The reaction [C4H7O2]* + Mo(CO)6 → [C4H7O2]Mo(CO)5* + CO at a full inhibitor layer of butanoic acid (bound by nPrCOOH → C4H7O2* + ½ H2; 5.6 per nm²) on clean TiN(100) surface (1.78 nm² periodic slab, gas held at 10 Pa) was studied in transition-state theory on r2SCAN+rVV10 (remark: not checked against measurements; from a constrained structure, not a true saddle; with estimated vibrations), where its log10 of the rate constant from the adsorbed state in s⁻¹ at 250 °C equals -46.3. The reaction MoOCl4 → MoOCl3* + Cl* (with one of the surface's O pulled off it and onto the Mo in the product's settled form) on amorphous HfO₂ slab terminated by 6.7 F per nm² (1.19 nm² periodic slab, gas held at 10 Pa) was studied in transition-state theory on rev-vdW-DF2//r2SCAN+rVV10 (remark: this method missed its lab check on sticking probabilities; a lower path may exist; an unconfirmed saddle; one patch of a glass that a learned potential made; the product can fall back, so it assumes a further step that takes 1 s; the slab has a lower form; with estimated vibrations), where its log₁₀ of the net reaction rate per surface site (s⁻¹) at 150 °C, side reactions ignored equals 1.4, its log₁₀ of the net reaction rate per surface site (s⁻¹) at 250 °C, side reactions ignored equals 0.8, its log₁₀ of the net reaction rate per surface site (s⁻¹) at 350 °C, side reactions ignored equals -1.3 and its log₁₀ of the net reaction rate per surface site (s⁻¹) at 450 °C, side reactions ignored equals -2.8.